First-principles data

## Ca4AsPO (I4mm)
r2SCAN results
root-mean-square displacement of Ca along one axis at 0 K: 0.054 angstrom
root-mean-square displacement of As along one axis at 0 K: 0.044 angstrom
root-mean-square displacement of P along one axis at 0 K: 0.055 angstrom
root-mean-square displacement of O along one axis at 0 K: 0.063 angstrom

## ErAu3Al7 (R-3c)
r2SCAN results
root-mean-square displacement of Er along one axis at 0 K: 0.034 angstrom
root-mean-square displacement of Au along one axis at 0 K: 0.031 angstrom
root-mean-square displacement of Al along one axis at 0 K: 0.052 angstrom

## fergusonite NbYO4
r2SCAN results
root-mean-square displacement of Y along one axis at 0 K: 0.035 angstrom
root-mean-square displacement of Nb along one axis at 0 K: 0.033 angstrom
root-mean-square displacement of O along one axis at 0 K: 0.056 angstrom

## fluorapatite (Ca5P3O12F)
r2SCAN results
root-mean-square displacement of Ca along one axis at 0 K: 0.049 angstrom
root-mean-square displacement of P along one axis at 0 K: 0.040 angstrom
root-mean-square displacement of O along one axis at 0 K: 0.061 angstrom
root-mean-square displacement of F along one axis at 0 K: 0.070 angstrom

## popovite (Cu5O10As2)
r2SCAN results
root-mean-square displacement of Cu along one axis at 0 K: 0.045 angstrom
root-mean-square displacement of As along one axis at 0 K: 0.036 angstrom
root-mean-square displacement of O along one axis at 0 K: 0.059 angstrom

## OsSm2LiO6 (P21/c)
r2SCAN results
root-mean-square displacement of Li along one axis at 0 K: 0.089 angstrom
root-mean-square displacement of Sm along one axis at 0 K: 0.032 angstrom
root-mean-square displacement of Os along one axis at 0 K: 0.026 angstrom
root-mean-square displacement of O along one axis at 0 K: 0.055 angstrom

## Sr3B2Se6 (C2/c)
r2SCAN+rVV10 results
root-mean-square displacement of Sr along one axis at 0 K: 0.046 angstrom
root-mean-square displacement of B along one axis at 0 K: 0.062 angstrom
root-mean-square displacement of Se along one axis at 0 K: 0.046 angstrom

## IrAsS4 (C2/m)
r2SCAN+rVV10 results
root-mean-square displacement of Ir along one axis at 0 K: 0.027 angstrom
root-mean-square displacement of As along one axis at 0 K: 0.039 angstrom
root-mean-square displacement of S along one axis at 0 K: 0.046 angstrom

## zero-dimensional perovskite Cs4PbBr6 (R-3c)
r2SCAN+rVV10 results
root-mean-square displacement of Cs along one axis at 0 K: 0.053 angstrom
root-mean-square displacement of Pb along one axis at 0 K: 0.041 angstrom
root-mean-square displacement of Br along one axis at 0 K: 0.058 angstrom

## C4H6CdO2S4 (C2/c)
r2SCAN+rVV10 results
root-mean-square displacement of Cd along one axis at 0 K: 0.052 angstrom
root-mean-square displacement of H along one axis at 0 K: 0.157 angstrom
root-mean-square displacement of C along one axis at 0 K: 0.070 angstrom
root-mean-square displacement of O along one axis at 0 K: 0.069 angstrom
root-mean-square displacement of S along one axis at 0 K: 0.061 angstrom

## perovskite ScYO3
r2SCAN results
root-mean-square displacement of Y along one axis at 0 K: 0.037 angstrom
root-mean-square displacement of Sc along one axis at 0 K: 0.039 angstrom
root-mean-square displacement of O along one axis at 0 K: 0.057 angstrom

## beta-BaV2P4O14
r2SCAN+U results
root-mean-square displacement of Ba along one axis at 0 K: 0.042 angstrom
root-mean-square displacement of V along one axis at 0 K: 0.038 angstrom
root-mean-square displacement of P along one axis at 0 K: 0.040 angstrom
root-mean-square displacement of O along one axis at 0 K: 0.058 angstrom

## C7H2NBr2Cl (P21/m)
r2SCAN+rVV10 results
root-mean-square displacement of C along one axis at 0 K: 0.064 angstrom
root-mean-square displacement of H along one axis at 0 K: 0.136 angstrom
root-mean-square displacement of N along one axis at 0 K: 0.085 angstrom
root-mean-square displacement of Br along one axis at 0 K: 0.056 angstrom
root-mean-square displacement of Cl along one axis at 0 K: 0.065 angstrom

## cubic ZnSe
r2SCAN results
root-mean-square displacement of Zn along one axis at 0 K: 0.048 angstrom
root-mean-square displacement of Se along one axis at 0 K: 0.042 angstrom

## IrHoGe2 (Immm)
r2SCAN results
root-mean-square displacement of Ho along one axis at 0 K: 0.034 angstrom
root-mean-square displacement of Ir along one axis at 0 K: 0.029 angstrom
root-mean-square displacement of Ge along one axis at 0 K: 0.040 angstrom

## V2MnBaLi2O8 (P-3)
r2SCAN+U results
root-mean-square displacement of Li along one axis at 0 K: 0.082 angstrom
root-mean-square displacement of Ba along one axis at 0 K: 0.038 angstrom
root-mean-square displacement of Mn along one axis at 0 K: 0.044 angstrom
root-mean-square displacement of V along one axis at 0 K: 0.038 angstrom
root-mean-square displacement of O along one axis at 0 K: 0.061 angstrom

## ordered InAs0.25P0.75 (P-43m)
r2SCAN+rVV10 results
root-mean-square displacement of In along one axis at 0 K: 0.041 angstrom
root-mean-square displacement of As along one axis at 0 K: 0.042 angstrom
root-mean-square displacement of P along one axis at 0 K: 0.050 angstrom

## FeTb2C4 (Ibam)
r2SCAN results
root-mean-square displacement of Tb along one axis at 0 K: 0.031 angstrom
root-mean-square displacement of Fe along one axis at 0 K: 0.038 angstrom
root-mean-square displacement of C along one axis at 0 K: 0.055 angstrom

## CrVO4-type TlPO4
r2SCAN results
root-mean-square displacement of Tl along one axis at 0 K: 0.033 angstrom
root-mean-square displacement of P along one axis at 0 K: 0.041 angstrom
root-mean-square displacement of O along one axis at 0 K: 0.061 angstrom

## BiMn2O2(PO4) (Pnma)
r2SCAN+U results
root-mean-square displacement of Bi along one axis at 0 K: 0.032 angstrom
root-mean-square displacement of Mn along one axis at 0 K: 0.045 angstrom
root-mean-square displacement of P along one axis at 0 K: 0.042 angstrom
root-mean-square displacement of O along one axis at 0 K: 0.063 angstrom

## In2AuAgO4 (P-6m2)
r2SCAN results
root-mean-square displacement of Ag along one axis at 0 K: 0.046 angstrom
root-mean-square displacement of Au along one axis at 0 K: 0.035 angstrom
root-mean-square displacement of In along one axis at 0 K: 0.034 angstrom
root-mean-square displacement of O along one axis at 0 K: 0.053 angstrom

## Pd2Y5Er2Te2 (Imm2)
r2SCAN results
root-mean-square displacement of Er along one axis at 0 K: 0.038 angstrom
root-mean-square displacement of Y along one axis at 0 K: 0.042 angstrom
root-mean-square displacement of Pd along one axis at 0 K: 0.045 angstrom
root-mean-square displacement of Te along one axis at 0 K: 0.038 angstrom

## Sn3MgSe4 (R-3m)
r2SCAN+rVV10 results
root-mean-square displacement of Mg along one axis at 0 K: 0.066 angstrom
root-mean-square displacement of Sn along one axis at 0 K: 0.046 angstrom
root-mean-square displacement of Se along one axis at 0 K: 0.047 angstrom

## alpha-Ta2SrO6
r2SCAN results
root-mean-square displacement of Sr along one axis at 0 K: 0.040 angstrom
root-mean-square displacement of Ta along one axis at 0 K: 0.027 angstrom
root-mean-square displacement of O along one axis at 0 K: 0.055 angstrom

## TaP (I41md)
r2SCAN results
root-mean-square displacement of Ta along one axis at 0 K: 0.026 angstrom
root-mean-square displacement of P along one axis at 0 K: 0.041 angstrom

## Mg3SeO6 (R-3)
r2SCAN results
root-mean-square displacement of Mg along one axis at 0 K: 0.049 angstrom
root-mean-square displacement of Se along one axis at 0 K: 0.030 angstrom
root-mean-square displacement of O along one axis at 0 K: 0.052 angstrom

## GaAgSeS (I212121)
r2SCAN results
root-mean-square displacement of Ag along one axis at 0 K: 0.056 angstrom
root-mean-square displacement of Ga along one axis at 0 K: 0.045 angstrom
root-mean-square displacement of Se along one axis at 0 K: 0.045 angstrom
root-mean-square displacement of S along one axis at 0 K: 0.053 angstrom

## AcOCl (P4/nmm)
r2SCAN results
root-mean-square displacement of Ac along one axis at 0 K: 0.029 angstrom
root-mean-square displacement of O along one axis at 0 K: 0.057 angstrom
root-mean-square displacement of Cl along one axis at 0 K: 0.059 angstrom

## MgAlF6 (Fm-3m)
r2SCAN results
root-mean-square displacement of Mg along one axis at 0 K: 0.052 angstrom
root-mean-square displacement of Al along one axis at 0 K: 0.048 angstrom
root-mean-square displacement of F along one axis at 0 K: 0.070 angstrom

## chalcopyrite-type SnZnP2
r2SCAN results
root-mean-square displacement of Zn along one axis at 0 K: 0.047 angstrom
root-mean-square displacement of Sn along one axis at 0 K: 0.037 angstrom
root-mean-square displacement of P along one axis at 0 K: 0.048 angstrom

## BiLaSe3 (P21/m)
r2SCAN+rVV10 results
root-mean-square displacement of La along one axis at 0 K: 0.038 angstrom
root-mean-square displacement of Bi along one axis at 0 K: 0.037 angstrom
root-mean-square displacement of Se along one axis at 0 K: 0.045 angstrom

## MgV8O20 (Pm)
r2SCAN+U+rVV10 results
root-mean-square displacement of Mg along one axis at 0 K: 0.057 angstrom
root-mean-square displacement of V along one axis at 0 K: 0.041 angstrom
root-mean-square displacement of O along one axis at 0 K: 0.063 angstrom